| crystal | space group | method | remark | ΔH_mix relative to Ge3Si2C (Cm) and Sn3Si2C (Cm) [meV atom⁻¹] |
|---|---|---|---|---|
| SnGe2Si2C | Cm | PET-OMAD-S (machine-learned potential) | doubtful: the cell and its end members may not have kept one structure | 37.65 |